First-principles data

According to HSE06 on r2SCAN+rVV10 geometries, monoclinic (P21/c) HfO2 with Er on 6.25% of the cation sites and compensating vacancies on 1.56% of the O sites (clamped to the polar phase's (111) plane at -2% biaxial strain, in its own lowest orientation, one quasi-random Hf30Er2O63 cell) (remark: not checked against measurements; the monoclinic phase is strongly distorted; 4f levels left out) has a highest occupied level relative to that of the polar Pca2_1 film, aligned at the anions of 0.00 eV and a conduction band edge relative to that of the polar Pca21 film, with levels aligned at the anions of 0.68 eV.
At the HSE06 on r2SCAN+rVV10 geometries level, polar orthorhombic (Pca21) HfO2 with Sn on 6.25% of the cation sites (on a (001) polar-phase template at +2% epitaxial strain, in its own energetically favored orientation, one Hf30Sn2O64 quasirandom configuration) (remark: not checked against measurements) shows a highest occupied level relative to that of the polar Pca2_1 film, aligned at the anions of -0.03 eV and a conduction band edge relative to that of the polar Pca21 film, with levels aligned at the anions of 0.06 eV.
At the HSE06 on r2SCAN+rVV10 geometries level, antipolar orthorhombic (Pbca) ZrO2 doped with 12.5 cat.% Ce (on a (001) polar-phase template at +2% epitaxial strain, in its own energetically favored orientation, one Zr28Ce4O64 quasirandom configuration) (remark: not checked against measurements) shows a highest occupied level relative to that of the polar Pca2_1 film, aligned at the anions of -0.10 eV and a conduction band edge relative to that of the polar Pca21 film, with levels aligned at the anions of 0.02 eV.
According to HSE06 on r2SCAN+rVV10 geometries, HfO2 with the monoclinic P21/c structure, Y acceptors on 12.5% of the cation sublattice, O-site vacancies (3.12%) providing charge compensation (on a (001) polar-phase template at -2% epitaxial strain, in its own energetically favored orientation, one Hf28Y4O62 quasirandom configuration) (remark: not checked against measurements) has a highest occupied level relative to that of the polar Pca2_1 film, aligned at the anions of -0.12 eV and a conduction band edge relative to that of the polar Pca21 film, with levels aligned at the anions of -0.28 eV.
At the HSE06 on r2SCAN+rVV10 geometries level, Be-doped polar orthorhombic ZrO2 (Pca2₁) with Be on 3.12% of cation sites and charge-compensating vacancies on 1.56% of O sites (on a (001) polar-phase template at +2% epitaxial strain, in its own energetically favored orientation, one Zr31BeO63 quasirandom configuration) (remark: not checked against measurements) shows a highest occupied level relative to that of the polar Pca2_1 film, aligned at the anions of -0.08 eV and a conduction band edge relative to that of the polar Pca21 film, with levels aligned at the anions of -0.07 eV.
According to HSE06 on r2SCAN+rVV10 geometries, Pca2₁ HfO2:N (3.12% anion-site substitution, 1.56% of O sites vacant for charge compensation) (epitaxially matched to polar-phase (111) at +2% in-plane biaxial strain, oriented to minimize its own energy, Hf32O61N2 cell) (remark: not checked against measurements) has a highest occupied level relative to that of the polar Pca2_1 film, aligned at the anions of 0.00 eV and a conduction band edge relative to that of the polar Pca21 film, with levels aligned at the anions of 0.00 eV.
At the HSE06 on r2SCAN+rVV10 geometries level, o-HfO2 (Pca2₁, polar) with 3.12% of O sites vacant and uncompensated (epitaxially matched to polar-phase (001) at -2% in-plane biaxial strain, oriented to minimize its own energy, Hf32O62 cell) (remark: not checked against measurements) shows a highest occupied level relative to that of the polar Pca2_1 film, aligned at the anions of 0.06 eV and a conduction band edge relative to that of the polar Pca21 film, with levels aligned at the anions of -0.03 eV.
According to HSE06 on r2SCAN+rVV10 geometries, P42/nmc tetragonal ZrO2, Al on 12.5% of cation sites, compensating O vacancies on 3.12% of O sites (on a (111) polar-phase template at 0% epitaxial strain, in its own energetically favored orientation, one Zr28Al4O62 quasirandom configuration) (remark: not checked against measurements; the polar phase is strongly distorted; the tetragonal cell is distorted, and is tetragonal only on average) has a highest occupied level relative to that of the polar Pca2_1 film, aligned at the anions of -0.08 eV and a conduction band edge relative to that of the polar Pca21 film, with levels aligned at the anions of -0.01 eV.
At the HSE06 on r2SCAN+rVV10 geometries level, Sr-doped polar orthorhombic Hf0.5Zr0.5O2 (Pca2₁) with Sr on 6.25% of cation sites and charge-compensating vacancies on 3.12% of O sites (on a (001) polar-phase template at -2% epitaxial strain, in its own energetically favored orientation, one Hf15Zr15Sr2O62 quasirandom configuration) (remark: not checked against measurements) shows a highest occupied level relative to that of the polar Pca2_1 film, aligned at the anions of -0.04 eV and a conduction band edge relative to that of the polar Pca21 film, with levels aligned at the anions of -0.08 eV.